{"formula": "Rh4Ni", "sg": "I4/mmm", "case": "(101) surface, 7.9 Å film", "xc": "HSE06", "density of states within about 0.2 eV of the Fermi energy [states/eV per atom]": 1.068}